First-principles data

We ran MACE-MPA-0 (machine-learned potential) on Sn2Al6Mn [#189] and found that its ΔEf is -0.01 eV/atom.